Simulation summary

With HSE03, we obtain for the (11$\bar{2}$0) surface plane of rhombohedral NaN$_3$ (thickness t = 10.9 Å) a theoretical E$_g$^dir of 5.000 eV.

Calculations on the (100) surface plane of AcHO$_2$ (space group No. 4) (thickness t = 12.7 Å) with HISS yield a theoretical E$_g$^dir of 5.170 eV.

With r2SCAN, we obtain for the (111) surface plane of vacancy-ordered double perovskite K$_2$TiCl$_6$ (space group No. 225) (thickness t = 5.6 Å) a theoretical E$_g$^dir of 2.593 eV.

Calculations on a sheet of Sb6Se2Te7 (space group Cm) (1 layer) with rVV10 yield a theoretical E$_g$^dir of 0.930 eV.